Computed values

## the gas-phase dissociation Ir(CO)(NO)⁺ → Ir(NO)⁺ + CO
ωB97M-V//ωB97X-D3(BJ) results
remark: not checked against measurements; unsure, as CCSD(T) disagrees; includes a large, rough spin-orbit shift; the double hybrid and the other functionals disagree
E_diss at 0 K: 1.85 eV

## substitutional F on the O site in amorphous In-Ga-O (In:Ga = 2:1), charge -1, as a fluoride ion, with two electrons trapped near it, with F bonded to Ga at 1.87 Å, Ga at 2.14 Å
r²SCAN results
remark: a learned potential made the glass; in a larger cell the conduction band may take its electrons
highest harmonic LVM wavenumber of the defect in a rigid host: 423 cm-1
Bader partial charge on that fluorine: -0.79 e

## wurtzite ZnO, Mg interstitial (Mg_i), at the chemical-potential limit giving the lowest formation energy, Δμ(Mg) = -2.66 eV (elemental reference)
r²SCAN with HSE06 band edges results
remark: a lower state may be missing; not checked against measurements
E_form at the VBM (q = +2): -1.78 eV
defect formation energy at mid-gap: 0.76 eV

## a-In–Ga–Zn–O with cation ratio In:Ga:Zn = 1:2:1, O atom (bonded to 3 In and 1 Ga; 2.96 Å from the defect) at interstitial H (charge -1; as H on metal; nearest metals In at 1.8 Å, Ga at 2.2 Å, Ga at 2.7 Å, Zn at 3.1 Å and In at 3.1 Å)
HSE06 on r²SCAN geometries results
remark: such values missed their lab check; a learned potential made the glass; usually not the lowest form at this charge; the sign means little, as η is near 1
¹⁷O quadrupole coupling C_Q (eQV_zz/h): -3.19 MHz

## pristine W(110), reaction AlEt3 → AlEt2* + Et* (AlEt3 = triethylaluminium) at a full inhibitor layer of aniline (bound by aniline → C6H6N* + ½ H2; 2.0 per nm²), less one molecule per cell,, lateral cell area: 1.48 nm²
rev-vdW-DF2//r²SCAN+rVV10 results
remark: not checked against measurements
reaction energy to the adsorbed products, relative to the separated reactants: -2.74 eV

## α-cristobalite SiO2(101) terminated by 4.9 non-geminal single silanol groups per nm², reaction O-SiH2(NHtBu)* → O-SiH2(NH2)* + Me2C=CH2 (alkene elimination; following O-H* + SiH2(NHtBu)2 → O-SiH2(NHtBu)* + tBuNH2; the grafted Si is bonded to one O of the surface), 1.63 nm² slab cell
transition-state theory on HSE06-D3(BJ)//r²SCAN+rVV10 results
remark: not checked against measurements
log10[k(100 °C)/s⁻¹]: -13.2
log10[k(200 °C)/s⁻¹]: -7.7
log10[k(300 °C)/s⁻¹]: -4.0
log10[k(400 °C)/s⁻¹]: -1.4

## surface reaction Si2H6_ads → SiH3SiH2_ads + H_ads on Ru(0001) with 11.8 × 10¹⁴ cm⁻² of preadsorbed O, simulation cell of 1.02 nm² in the surface plane
r²SCAN+rVV10//rev-vdW-DF2 results
remark: not checked against measurements; it may split as it lands
Δ_rE for separately adsorbed species: -0.86 eV

## amorphous InGaZnO4, O atom (of a hydroxyl; neighbours Zn at 2.00 Å (which has 4 O), Zn at 2.15 Å (4 O), In at 2.18 Å (6 O); H at 0.979 Å; 0.98 Å from the defect) at interstitial H (charge +1; as a hydroxyl; nearest metals Zn at 2.5 Å, Zn at 2.5 Å, In at 2.6 Å, Zn at 2.7 Å and Ga at 3.1 Å)
r²SCAN with a full core hole results
remark: such values missed their lab check; a learned potential made the glass; includes a lasting rearrangement of the glass
O K-edge XAS onset shift vs. the same atom in the defect-free structure: 1.52 eV
shift in the center of gravity of the O K-edge absorption relative to the same atom without the defect: 0.93 eV

## 4H-SiC, Fe interstitial (Fe_i), net magnetization 0 μB (q = +2), 1 μB (q = +1), metastable geometry for q = +1
HSE06 results
remark: a lower electronic state was found; such energies were too low in their lab check
E_em for electron capture at q = +2 (vertical, if radiative): 1.53 eV
vertical electron photoionization energy of the defect in charge state +1: 2.35 eV
vertical photoluminescence energy for hole capture at charge +1: 0.79 eV
vertical excitation energy from the VBM to the defect level, initial charge state +2: 1.61 eV

## bare Mo(110), MoO2Cl2 adsorbed on a full inhibitor layer of trimethoxy(phenyl)silane (bound by SiPh(OMe)3 → SiC9H13O3* + ½ H2; 1.3 per nm²), less one molecule per cell,, 1.54 nm² cell
r²SCAN+rVV10 results
remark: not checked against measurements
adsorption energy of the intact molecule, negative when bound: -5.49 eV

## diamond cubic Si (Fd-3m, No. 227), Cu interstitial paired with substitutional Zn (Cu_i–Zn_Si), charge +1, spin 1, about C3v symmetry, nucleus: Si with 4 Si at 2.35 to 2.38 Å and 1 Cu at 2.55 Å, 2.35 Å from the atom with the most spin, mean of 3 alike
PBEsol on HSE06 geometries results
remark: the ground state is unsure; probably depends on the cell's size
N↑ − N↓ in the atom's Voronoi cell: 0.014 electrons

## La- and Nb-codoped o-ZrO2 (Pca2₁), La at 12.5% and Nb at 12.5% of the cation sublattice, zero stress, one Zr24La4Nb4O64 special quasirandom structure (SQS)
r²SCAN+rVV10 results
remark: the polar phase is strongly distorted
ECN of O: 2.9
average bond length l_av of O: 2.123 Å

## pair of neutral Ta and Os atoms in vacuum, state: lowest found, ratio: interaction energy / unscreened nuclear repulsion energy
scalar-relativistic r²SCAN results
remark: not checked against measurements
interatomic screening function at 0.45 Å separation: 0.0413
interatomic screening function at 0.5 Å separation: 0.0322
interatomic screening function at 0.6 Å separation: 0.0195
interatomic screening function at 0.7 Å separation: 0.0123
interatomic screening function at 0.8 Å separation: 0.00791
interatomic screening function at 0.9 Å separation: 0.00514

## disordered RuO2 layer on Ru(0001), with 3.8 OH per nm² (a model of ruthenium's native oxide), reaction MoCl5 → MoCl4* + Cl*, 1.57 nm² supercell, gas pressure 10 Pa
transition-state theory on rev-vdW-DF2//r²SCAN+rVV10 results
remark: this method missed its lab check on sticking probabilities; a lower path may exist; includes a change of the surface's moments; includes a rearrangement of the surface; its electronic state is in doubt; one patch of a glass that a learned potential made; other bonds change too
Arrhenius activation energy referenced to the adsorbed state at 250 °C: 0.40 eV
log k (base 10, k in s⁻¹) for the surface reaction from the adsorbed state at 250 °C: 8.5
log10 of the forward rate per site in s⁻¹ at 250 °C, ignoring the reverse reaction: 4.1

## bulk InF3 (R-3c), etch reaction InF3(s) + 3 HI(g) → InI3(g) + 3 HF(g)
HSE06-D3(BJ)//r²SCAN+rVV10 results
remark: only r2SCAN+rVV10 has a lab check's verdict
ΔE_rxn per atom removed (overall reaction): 0.06 eV

## amorphous In-Ga-Zn oxide (In:Ga:Zn = 2:1:1), O atom (bonded to 1 In, 1 Ga and 2 Zn; 2.81 Å from the defect) at interstitial H (charge -1; as H on metal; nearest metals In at 1.8 Å, Ga at 2.6 Å, Zn at 2.7 Å, Zn at 2.7 Å and In at 2.7 Å)
r²SCAN results
remark: such values missed their lab check; a learned potential made the glass; usually not the lowest form at this charge; includes a lasting rearrangement of the glass
¹⁷O quadrupole coupling C_Q (eQV_zz/h): 1.95 MHz
η_Q: 0.79

## free-standing (011)-oriented film of polar orthorhombic HfO2 (Pmn21, 4 cation layers thick), indices referred to a 3.4 × 5.1 × 3.8 Å cell, clean surfaces, faces labeled by the as-cut polarization
LDA on r²SCAN+rVV10 geometries results
remark: not checked against measurements; the film left that phase as it relaxed, and what it became depends on the search
slab energy in excess of the bulk crystal divided by the total area of both surfaces: 1.200 J m-2
ΔE vs. bulk monoclinic (P21/c): 507.6 meV per cation
ΔE_vac (P+ surface minus P− surface): 0.00 eV

## amorphous Al2O3 with 7.2 F per nm², N atom (bonded to 2 C and Si; one of 2 alike) of intact adsorbed SiH(NMe2)3, coverage 0.90 per nm²
r²SCAN+rVV10 results
remark: one small patch, and a learned potential made the glass; the surface is metastable, as it has a lower form
internuclear distance of the nitrogen-carbon bond: 1.45 Å
internuclear distance of the nitrogen-silicon bond: 1.71 Å
vertical offset Δz from the highest non-H atom of the pre-adsorption surface: 2.7 Å

## P6_3mc GaN with a substitutional Si_N concentration of 6.1×10²⁰ cm⁻³ (1.39% of N sites), periodic dopants in the neutral charge state, lattice vectors of the r2SCAN-relaxed undoped host, spin-orbit effects omitted
TASK on r²SCAN geometries results
remark: not checked against measurements
change in VBM energy due to doping, with the host atom cores as reference: -0.065 eV
fraction of spectral weight preserved at the valence band edge: 74 %
projection of the VBM state onto Si: 0.6 %
valence band edge spin splitting (minority minus majority): 0.013 eV
doping-induced conduction band edge shift (aligned at the host cores): 0.064 eV
spectral weight P_Km(k) of the conduction band edge state: 96 %

## gas-phase reaction e + CH3CCl3 → CH3CCl2 + Cl⁺ + 2e, parent molecule: 1,1,1-trichloroethane
CCSD(T)//ωB97X-D3(BJ) results
thermochemical threshold E_th(0 K): 16.04 eV

## a-In–Ga–Zn–O with cation ratio In:Ga:Zn = 3:1:1, O atom (bonded to 3 In and 1 Ga; 3.73 Å from the defect) at an O vacancy holding one H (charge -1; as H on metal; the missing O was bonded to 2 In and 2 Zn; nearest metals Ga at 1.6 Å, In at 1.6 Å, Zn at 2.1 Å, Ga at 3.2 Å and Zn at 3.4 Å)
r²SCAN results
remark: such values missed their lab check; a learned potential made the glass; it may ionize in a larger cell; metals trap two of the electrons, and in HSE06 such forms are almost never as stable as charge +1
¹⁷O quadrupole coupling C_Q (eQV_zz/h): 3.40 MHz
η_Q: 0.15

## glassy MgSiO3, reaction Si-O + HF → Si-F + H-O of one molecule with one Si-O bond, bond with the minimum transition-state energy among those sampled
rev-vdW-DF2 on r²SCAN+rVV10 geometries results
remark: barely checked against measurements; a learned potential made the glass; probably about 0.2 eV too low, to judge by coupled cluster on molecules; the search is unsure in glasses with a metal; the molecule may have easier ways to react; the attacked bond doesn't fully break; includes the molecule's move from another atom, where it may react more easily
activation energy E_a from the lowest-energy pre-reaction state at the bond: 0.78 eV

## dissociation of adsorbed SiH2N(CH3)2 into adsorbed SiHN(CH3)2 and adsorbed H on the Ru/Si-terminated (110) surface of CsCl-type RuSi
RPBE//rev-vdW-DF2 results
energy barrier for the surface reaction from the adsorbed initial state: 0.51 eV

## a shorted capacitor of polar (Pca21) Hf0.5Zr0.5O2 (111) between Ru(0001) electrodes, 6 cation planes thick, ordered alloy, hcp Ru strained to fit the film, abrupt single-domain model, polarization counted from cubic fluorite, with 1/2 F added for each outermost cation at its top interface
PBEsol on r²SCAN+rVV10 geometries results
remark: not checked against measurements; such voltages were far off in lab checks, mostly with the wrong sign
built-in voltage V_bi (top minus bottom electron barrier, D = 0): -0.02 V